α-GaN, Zn_Ga-Si_Ga pair, charge 0, atom: Zn with 4 N at 2.00 to 2.10 Å, part of the defect by PBEsol ΔSCF on r²SCAN geometries (remark: such values missed their lab check, which had only other elements) => core-level Zn 2p binding-energy shift (relative to Zn on Ga's site at charge -1) 0.54 eV
amorphous ternary oxide containing indium and zinc in a mole ratio of 1 to 5, O atom (bonded to 1 In and 3 Zn; 3.52 Å from the defect) at interstitial H (charge -1; as a hydroxyl; nearest metals Zn at 2.5 Å, Zn at 2.5 Å, Zn at 2.5 Å, Zn at 2.6 Å and Zn at 3.1 Å) by r2SCAN meta-GGA (remark: such values missed their lab check; a learned potential made the glass; it may ionize in a larger cell; metals trap two of the electrons, and in HSE06 such forms are almost never as stable as charge +1) => quadrupole coupling C_Q of ¹⁷O 3.07 MHz, field-gradient asymmetry η 0.39
β-phase Si₃N₄ (101̄0) surface functionalized with NH₂ at 4.5 groups/nm² and NH at 4.5 groups/nm², etch step (*N)SiF3 + HF(g) + NH3(g) → *NH + NH3(g) + SiF4(g) (HF breaking the last Si-N back bond, with NH3 as the proton's relay; once the site has reacted with 2 HF; the site also has a dative bond to *NH2), simulation cell of 1.32 nm² by rev-vdW-DF2//r²SCAN+rVV10 (remark: not checked against measurements) => co-adsorption energy of both molecules before reaction (negative if bound) -1.50 eV, reaction energy (from the separated reactants to the separated products) -0.38 eV, reaction energy (from the separated reactants to the adsorbed products, before desorption) -1.90 eV, desorption energy of both gaseous products 1.52 eV
a-InGaZnO (In:Ga:Zn = 2:1:3), In atom (with a share of the trapped electrons; neighbours O at 2.23, 2.25, 2.32 and 2.40 Å; nearest metal Zn at 2.98 Å; 1.75 Å from the defect) at an O vacancy holding one H (charge -1; as H on metal; the missing O was bonded to 2 In and 2 Zn; nearest metals Zn at 1.5 Å, In at 1.7 Å, Zn at 2.1 Å, In at 2.5 Å and In at 3.5 Å) by r2SCAN meta-GGA (remark: such values missed their lab check, which had only other elements; a learned potential made the glass; it may ionize in a larger cell; metals trap two of the electrons, and in HSE06 such forms are almost never as stable as charge +1) => quadrupole coupling C_Q of ¹¹⁵In -185 MHz, field-gradient asymmetry η 0.25
dissociative step Si₂Cl₆* → 2 SiCl₃* on the Si-terminated Mo₃Si(110) slab precovered to 8.9 Si nm⁻², in-plane cell area 1.35 nm² by harmonic transition-state theory on rev-vdW-DF2 (remark: this method missed its lab check on clean surfaces' barriers; the path may rise further; only an estimate, as no saddle converged; may be too fast, as any rise to the separated fragments isn't counted) => log10 of the forward rate constant in s⁻¹ (200 °C) 4.7, log10 of the forward rate constant in s⁻¹ (300 °C) 6.0, log10 of the forward rate constant in s⁻¹ (400 °C) 6.9, log10 of the reaction probability per collision from the gas (300 °C) -6.2
amorphous ternary oxide containing gallium and zinc in a mole ratio of 1 to 5, Zn atom (bonded to 3 O; to 4 O without the defect; 2.74 Å from the defect) at an O vacancy holding one H (charge +1; as H on metal; the missing O was bonded to 1 Ga and 3 Zn; nearest metals Ga at 1.8 Å, Zn at 2.0 Å, Zn at 2.5 Å, Zn at 2.7 Å and Ga at 3.2 Å) by r2SCAN meta-GGA (remark: such values missed their lab check; a learned potential made the glass) => quadrupole coupling C_Q of ⁶⁷Zn 43.9 MHz, field-gradient asymmetry η 0.33
hydroxyl-covered monoclinic HfO₂(1̄11) with OH densities of 2.3 nm⁻² (terminal) and 2.3 nm⁻² (bridging), C atom (in C5CrO5; bonded to O and Cr; C-O 1.14 Å, C-Cr 1.93 Å; one of 4 alike) of the adsorbed product of the step Cr(CO)6 → Cr(CO)5* + CO, adsorbate coverage of 0.76 per nm² by PBEsol ΔSCF on r²SCAN+rVV10 geometries (remark: its lab check passed, but had no case like this; the product may have lower forms; less sure, as electrons probably drifted into a level that the hole pulls down) => core-level C 1s binding energy (from the vacuum level of the adsorbate-free surface, calibrated to one measured line) 292.32 eV
amorphous In-Ga-Zn oxide (In:Ga:Zn = 3:1:1), In atom (with a share of the trapped electrons; neighbours O at 2.14, 2.27, 2.28, 2.37 and 2.38 Å; nearest metal Zn at 2.76 Å; 1.83 Å from the defect) at an O vacancy (charge 0; the missing O was bonded to 2 In and 2 Zn; nearest metals Zn at 1.6 Å, Zn at 1.8 Å, In at 1.8 Å, In at 2.5 Å and Zn at 3.7 Å) by r2SCAN meta-GGA (remark: a learned potential made the glass) => gain of s electrons in the atom's sphere (relative to the same atom without the defect) 0.07
tetragonal GeO₂, N_O-N_O pair, charge +1, spin 1/2, about C1 symmetry, nucleus: Ge with 4 O at 1.78 to 1.91 Å and 2 N at 1.92 Å, 1.92 Å from the atom with the most spin by PBEsol on HSE06 geometries (remark: this charge is never the stable one; the isotropic part lacks core polarization) => isotropic ⁷³Ge hyperfine coupling a 11.5 MHz, axial ⁷³Ge hyperfine coupling b (A∥ = a + 2b) -0.76 MHz
amorphous ternary oxide containing indium and gallium in a mole ratio of 3 to 1, H atom (neighbours In at 1.73 Å (which has 4 O), In at 2.01 Å (5 O); nearest O at 2.28 and 2.46 Å) at interstitial H (charge -1; as H on metal; nearest metals In at 1.7 Å, In at 2.0 Å, In at 3.0 Å, In at 3.3 Å and In at 3.4 Å) by LAK on r²SCAN geometries (remark: such values missed their lab check, which had only other elements; a learned potential made the glass; usually not the lowest form at this charge) => quadrupole coupling C_Q of ²H 0.086 MHz, field-gradient asymmetry η 0.04
Cd-substituted rocksalt MgO (8 Cd_Mg per 16-f.u. cell), single stress-free SQS, space group P1, pseudocubic axes a ≤ b ≤ c, single-domain response at 0 K and constant strain by DFT (PBEsol) (remark: the same calculation in r2SCAN+rVV10 missed its lab check; the gap is narrow, which makes responses unsure; r2SCAN+rVV10 misses the rise in permittivity seen in real (Be,Mg)O films) => lowest principal static permittivity 20.9, middle principal static permittivity 23.6, highest principal static permittivity 27.9
reaction 13/6 [Al(N(CH3)2)3]2(g) + ZrCl4(g) → ZrAl3(s) + 4/3 AlCl3(g) + 13 CH3NCH2(g) + 13/2 H2(g) by rev-vdW-DF2 (remark: this method missed its lab check, putting depositions too far uphill) => electronic reaction energy 22.46 eV, reaction free energy with each gas at 1 bar (200 °C) 6.87 eV, reaction free energy with each gas at 1 bar (300 °C) 4.13 eV, reaction free energy with each gas at 1 bar (400 °C) 1.39 eV
CH₃C(O)CHCCH₂/PtSi(011) (b < a < c setting, Si-terminated) with 15.8 Si/nm² preadsorbed, in-plane cell area 1.58 nm² by RPBE//rev-vdW-DF2 (remark: the same calculation in rev-vdW-DF2 missed its lab check on clean surfaces; the surface itself rearranges; the search may have missed a lower arrangement of the layer) => adsorption energy (negative if bound) -1.81 eV, change in adsorption energy from the clean surface (positive if weaker) 0.46 eV
alpha-quartz SiO₂ (No. 154), Hᵢ-N_O pair, M_tot = 1 μ_B at q = -1, M_tot = 0 μ_B at q = -2, metastable state at q = -2 by HISS (remark: one charge is never the lowest (negative U); the pair isn't bound at some charges; one vibration describes it poorly; such values missed their lab check) => Huang Rhys factor (charge -1, from the geometry of charge -2) 24, effective phonon energy (charge -1, along the -1/-2 configuration coordinate) 104 meV, effective phonon energy (charge -2, along the -1/-2 configuration coordinate) 51 meV, emission width at 0 K (hole capture at charge -2) 0.58 eV
a-Ga₂O₃, O atom (neighbours Ga at 1.86 Å (which has 4 O), Ga at 1.93 Å (5 O), Ga at 2.02 Å (5 O); 2.68 Å from the defect) at an O vacancy with one H 2.9 Å away (charge 0; as H on metal; the missing O was bonded to 3 Ga; the metals nearest to the vacant site are Ga at 1.4 Å, Ga at 1.8 Å, Ga at 2.6 Å, Ga at 3.4 Å and Ga at 3.5 Å) by LAK on r²SCAN geometries (remark: a learned potential made the glass; this form is never the stable one in HSE06) => net s spin on the atom (in its PAW sphere) 0.011 electrons, net p spin on the atom (in its PAW sphere) 0.122 electrons
Ir (No. 225), silver as a solute on the (111) face, close-packed B step (triangular riser) of the non-reconstructed (332) vicinal face, 12.5 Å terrace width, Ag line density 1 per 8.1 Å of step by DFT (PBEsol) (remark: the same calculation in r2SCAN+rVV10 missed its lab check) => binding energy to the step (from its best terrace site to its best step site, positive if it gathers at steps) 0.54 eV, change in the step energy per length (on moving the Ag from the terrace to the step) -66 meV/Å, log10 of the ratio of its best step site's occupancy to its best terrace site's (dilute Boltzmann estimate at 25 °C) 9.1, log10 of the ratio of its best step site's occupancy to its best terrace site's (dilute Boltzmann estimate at 200 °C) 5.8, log10 of the ratio of its best step site's occupancy to its best terrace site's (dilute Boltzmann estimate at 400 °C) 4.0
a-InGaZnO (In:Ga:Zn = 1:1:4), Ga atom (bonded to 4 O; 2.83 Å from the defect) at interstitial H (charge +1; as a hydroxyl; nearest metals Zn at 2.4 Å, Ga at 2.4 Å, Zn at 2.6 Å, In at 2.7 Å and Ga at 2.8 Å) by HSE06 on r²SCAN geometries (remark: such values missed their lab check; a learned potential made the glass; includes a lasting rearrangement of the glass) => quadrupole coupling C_Q of ⁷¹Ga 17.5 MHz
H loss from Si₃H₈* to give SiH₃SiHSiH₃* and H* on the Si-terminated (101̄2) facet of TaSi₂ already carrying 7.9 Br adatoms per nm², in-plane cell area 1.53 nm² by rev-vdW-DF2 (remark: not checked against measurements; the surface itself rearranges; an adsorbed state may be short-lived; it may split as it lands; the layer has a lower arrangement that the search missed; may include a further rebuilding of the surface) => reaction energy (each species adsorbed separately) 0.56 eV
amorphous ternary oxide containing indium and zinc in a mole ratio of 2 to 1, O atom (neighbours Zn at 1.97 Å (which has 4 O), Zn at 1.98 Å (4 O), In at 2.06 Å (4 O), In at 2.35 Å (6 O)), no defects, quench #5, broadening = 1 eV, energy calibrated to expt. ZnO peak by r²SCAN with a full core hole (remark: such values missed their lab check; a learned potential made the glass) => onset of the O K-edge absorption (where the cross-section reaches 0.25 Mb) 531.27 eV, centroid of the O K-edge absorption (over 528 to 548 eV) 538.58 eV, peak energy of the O K-edge absorption (1st of 3 peaks) 535.5 eV, peak energy of the O K-edge absorption (2nd of 3 peaks) 539.0 eV, peak energy of the O K-edge absorption (3rd of 3 peaks) 541.3 eV
2H-WS₂, Hᵢ-Mo_W pair, 2H polytype, lattice fixed to experiment, defect charge -1, point group Cs by HSE06 hybrid DFT => bond length H-S (at the defect) 1.428 Å
amorphous ternary oxide containing indium and gallium in a mole ratio of 1 to 5, O atom (bonded to 1 In and 2 Ga; 3.92 Å from the defect) at an O vacancy (charge 0; the missing O was bonded to 3 Ga; nearest metals Ga at 1.5 Å, Ga at 1.5 Å, Ga at 3.4 Å, Ga at 3.7 Å and Ga at 3.7 Å) by HSE06 on r²SCAN geometries (remark: such values missed their lab check; a learned potential made the glass; includes a lasting rearrangement of the glass) => quadrupole coupling C_Q of ¹⁷O 5.59 MHz
InGaZnO₄ (No. 10), V_Zn-Mg_Zn pair, ordered cation arrangement, net magnetization 1 μB (q = +1), 0 μB (q = 0) by HISS + one-dimensional multiphonon theory with HSE06 coupling (remark: one charge is never the lowest (negative U); from an extrapolated curve; near or past the s-wave limit, so it only shows fast capture; such values missed their lab check badly, and real capture can be far faster) => direct multiphonon capture cross-section at 300 K (hole capture at charge 0) 2.4e-14 cm²
perovskite-phase SrZrO₃ with 1 scandium substituted for zirconium and 1 hydrogen interstitial for every 8 formula units, zero-stress geometry in P1, lowest-energy atomic arrangement found, axes chosen so that a_pc ≤ b_pc ≤ c_pc by r²SCAN+rVV10 (remark: this method missed its lab check; the cell is polar, so this may be a frozen ferroelectric's response) => soft-mode frequency along a 223 cm-1, soft-mode frequency along b 204 cm-1, soft-mode frequency along c 120 cm-1, soft-mode share of the ionic permittivity along a 0.13, soft-mode share of the ionic permittivity along b 0.13, soft-mode share of the ionic permittivity along c 0.16
amorphous ternary oxide containing indium and zinc in a mole ratio of 1 to 2, nearest metal to an H on metal at interstitial H (charge -1) by LAK ΔSCF on r²SCAN geometries (remark: not checked against measurements; a learned potential made the glass; most sites probably have a lower form) => scatter (1σ) of the core-level In 3d binding-energy shift (over 4 sites where that is In) 0.22 eV